DFT results

We ran DFT (r2SCAN) on MgZrPdAg [F-43m] and found that its per-atom electron population of the occupied Zr(4d) states is 3.2, its E_F-referenced center of mass of the occupied Zr 4d partial DOS is -2.11 eV, its per-atom electron population of the occupied Pd(4d) states is 9.3, its E_F-referenced center of mass of the occupied Pd 4d partial DOS is -3.36 eV, its per-atom electron population of the occupied Ag(4d) states is 9.7 and its E_F-referenced center of mass of the occupied Ag 4d partial DOS is -5.55 eV.
We ran DFT (r2SCAN) on LaScIn6 [P4/mmm] and found that its per-atom electron population of the occupied La(5d) states is 2.5, its E_F-referenced center of mass of the occupied La 5d partial DOS is -2.20 eV, its per-atom electron population of the occupied La(4f) states is 0.1, its E_F-referenced center of mass of the occupied La 4f partial DOS is -1.12 eV, its per-atom electron population of the occupied Sc(3d) states is 2.0 and its E_F-referenced center of mass of the occupied Sc 3d partial DOS is -1.56 eV.
We ran DFT (r2SCAN) on Ca₂ScPt₄Ga₃ [P4̄m2] and found that its per-atom electron population of the occupied Sc(3d) states is 1.8, its E_F-referenced center of mass of the occupied Sc 3d partial DOS is -2.75 eV, its per-atom electron population of the occupied Pt(5d) states is 9.1, its E_F-referenced center of mass of the occupied Pt 5d partial DOS is -3.74 eV, its per-atom electron population of the occupied Ga(4s) states is 1.4 and its E_F-referenced center of mass of the occupied Ga 4s partial DOS is -6.92 eV.
We ran DFT (r2SCAN) on LiThAsO [P4/nmm] and found that its per-atom electron population of the occupied Th(6d) states is 1.8, its Th 6d-band center vs. VBM (occupied states) is -4.26 eV, its per-atom electron population of the occupied Th(5f) states is 0.6, its Th 5f-band center vs. VBM (occupied states) is -3.12 eV, its per-atom electron population of the occupied As(4s) states is 1.6 and its As 4s-band center vs. VBM (occupied states) is -9.97 eV.
When Mg₈Rh₂Bi₃ [Cmmm] is calculated with DFT (r2SCAN), the per-atom electron population of the occupied Rh(4d) states is 9.1, the E_F-referenced center of mass of the occupied Rh 4d partial DOS is -1.95 eV, the per-atom electron population of the occupied Bi(6s) states is 1.9, the E_F-referenced center of mass of the occupied Bi 6s partial DOS is -11.18 eV, the per-atom electron population of the occupied Bi(6p) states is 4.3 and the E_F-referenced center of mass of the occupied Bi 6p partial DOS is -2.81 eV.
We ran DFT (r2SCAN) on MnCo₃ [I4/mmm] and found that its per-atom electron population of the occupied Mn(3d) states is 5.8, its E_F-referenced center of mass of the occupied Mn 3d partial DOS is -2.41 eV, its per-atom electron population of the occupied Co(3d) states is 7.7 and its E_F-referenced center of mass of the occupied Co 3d partial DOS is -2.98 eV.
We ran DFT (r2SCAN) on CaY₃Si₈ [P4̄m2] and found that its per-atom electron population of the occupied Y(4d) states is 2.2, its E_F-referenced center of mass of the occupied Y 4d partial DOS is -3.02 eV, its per-atom electron population of the occupied Si(3p) states is 3.0 and its E_F-referenced center of mass of the occupied Si 3p partial DOS is -4.46 eV.
We ran r2SCAN+U on Ac2MgMnO6 [Fm-3m] and found that its per-atom electron population of the occupied O(2p) states is 4.9 and its O 2p-band center vs. VBM (occupied states) is -1.92 eV.
We ran DFT (r2SCAN) on Bi₃O₄F [R3̄m] and found that its per-atom electron population of the occupied F(2p) states is 5.7 and its F 2p-band center vs. VBM (occupied states) is -3.62 eV.
When PdAuSn₄ [P2₁/c] is calculated with DFT (r2SCAN), the per-atom electron population of the occupied Sn(5p) states is 2.5 and the E_F-referenced center of mass of the occupied Sn 5p partial DOS is -3.13 eV.
We ran DFT (r2SCAN) on YAuZn [P6₃/mmc] and found that its per-atom electron population of the occupied Y(4d) states is 2.3, its E_F-referenced center of mass of the occupied Y 4d partial DOS is -2.40 eV, its per-atom electron population of the occupied Au(5d) states is 9.6, its E_F-referenced center of mass of the occupied Au 5d partial DOS is -4.97 eV, its per-atom electron population of the occupied Zn(3d) states is 10 and its E_F-referenced center of mass of the occupied Zn 3d partial DOS is -7.40 eV.
When CrTiTe4 [P2/m] is calculated with r2SCAN+rVV10, the per-atom electron population of the occupied Te(5p) states is 4.3 and the E_F-referenced center of mass of the occupied Te 5p partial DOS is -2.45 eV.
We ran r2SCAN+U on NiCrSbO₆ [P4₂nm] and found that its per-atom electron population of the occupied Sb(5p) states is 1.0, its Sb 5p-band center vs. VBM (occupied states) is -5.38 eV, its per-atom electron population of the occupied O(2p) states is 4.9 and its O 2p-band center vs. VBM (occupied states) is -3.25 eV.
When CaBi₄Cu₃O₁₂ [Im3̄] is calculated with r2SCAN+U, the per-atom electron population of the occupied Bi(6s) states is 1.4, the E_F-referenced center of mass of the occupied Bi 6s partial DOS is -9.14 eV, the per-atom electron population of the occupied Bi(6p) states is 1.2, the E_F-referenced center of mass of the occupied Bi 6p partial DOS is -5.28 eV, the per-atom electron population of the occupied Cu(3d) states is 9.2 and the E_F-referenced center of mass of the occupied Cu 3d partial DOS is -4.38 eV.
When Tl₂GaNp₃O₁₂ [P1̄] is calculated with r2SCAN+U, the per-atom electron population of the occupied O(2p) states is 4.5 and the O 2p-band center vs. VBM (occupied states) is -2.33 eV.
We ran DFT (r2SCAN) on Zr5Sb3O [P63/mcm] and found that its per-atom electron population of the occupied Zr(4d) states is 3.2, its E_F-referenced center of mass of the occupied Zr 4d partial DOS is -2.55 eV, its per-atom electron population of the occupied Sb(5s) states is 1.4, its E_F-referenced center of mass of the occupied Sb 5s partial DOS is -10.76 eV, its per-atom electron population of the occupied Sb(5p) states is 3.5 and its E_F-referenced center of mass of the occupied Sb 5p partial DOS is -4.15 eV.
We ran DFT (r2SCAN) on Sr₂Pd₃ZnSn₄ [P4̄m2] and found that its per-atom electron population of the occupied Pd(4d) states is 9.4, its E_F-referenced center of mass of the occupied Pd 4d partial DOS is -3.25 eV, its per-atom electron population of the occupied Zn(3d) states is 10, its E_F-referenced center of mass of the occupied Zn 3d partial DOS is -7.50 eV, its per-atom electron population of the occupied Sn(5s) states is 1.5 and its E_F-referenced center of mass of the occupied Sn 5s partial DOS is -7.48 eV.
When C8H9CuN5O3S [P-1] is calculated with r2SCAN+rVV10, the per-atom electron population of the occupied N(2p) states is 3.0, the N 2p-band center vs. VBM (occupied states) is -5.88 eV, the per-atom electron population of the occupied H(1s) states is 0.6, the H 1s-band center vs. VBM (occupied states) is -6.32 eV, the per-atom electron population of the occupied S(3p) states is 4.4 and the S 3p-band center vs. VBM (occupied states) is -2.66 eV.
We ran DFT (r2SCAN) on AgRhSnS₃ [Cmcm] and found that its per-atom electron population of the occupied Ag(4d) states is 9.8, its E_F-referenced center of mass of the occupied Ag 4d partial DOS is -4.03 eV, its per-atom electron population of the occupied Rh(4d) states is 7.8, its E_F-referenced center of mass of the occupied Rh 4d partial DOS is -2.75 eV, its per-atom electron population of the occupied Sn(5s) states is 1.5 and its E_F-referenced center of mass of the occupied Sn 5s partial DOS is -6.61 eV.
We ran DFT (r2SCAN) on BiIrS [Pca2₁] and found that its per-atom electron population of the occupied Bi(6s) states is 1.8, its Bi 6s-band center vs. VBM (occupied states) is -10.90 eV, its per-atom electron population of the occupied Bi(6p) states is 3.0, its Bi 6p-band center vs. VBM (occupied states) is -3.39 eV, its per-atom electron population of the occupied Ir(5d) states is 8.0 and its Ir 5d-band center vs. VBM (occupied states) is -2.47 eV.
When C₉H₁₄N₂O₂S₂ [P1̄] is calculated with r2SCAN+rVV10, the per-atom electron population of the occupied C(2p) states is 2.6, the C 2p-band center vs. VBM (occupied states) is -5.92 eV, the per-atom electron population of the occupied H(1s) states is 0.6, the H 1s-band center vs. VBM (occupied states) is -5.74 eV, the per-atom electron population of the occupied O(2p) states is 4.3 and the O 2p-band center vs. VBM (occupied states) is -4.75 eV.
When Ta2MoCo9 [P4/mmm] is calculated with DFT (r2SCAN), the per-atom electron population of the occupied Ta(5d) states is 4.1, the E_F-referenced center of mass of the occupied Ta 5d partial DOS is -3.36 eV, the per-atom electron population of the occupied Mo(4d) states is 5.3, the E_F-referenced center of mass of the occupied Mo 4d partial DOS is -3.65 eV, the per-atom electron population of the occupied Co(3d) states is 7.9 and the E_F-referenced center of mass of the occupied Co 3d partial DOS is -2.00 eV.
We ran DFT (r2SCAN) on ZrPdAs [P-62m] and found that its per-atom electron population of the occupied As(4p) states is 3.7 and its E_F-referenced center of mass of the occupied As 4p partial DOS is -4.77 eV.
We ran DFT (r2SCAN) on V8Pt [I4/mmm] and found that its per-atom electron population of the occupied V(3d) states is 4.0, its E_F-referenced center of mass of the occupied V 3d partial DOS is -1.45 eV, its per-atom electron population of the occupied Pt(5d) states is 8.8 and its E_F-referenced center of mass of the occupied Pt 5d partial DOS is -4.69 eV.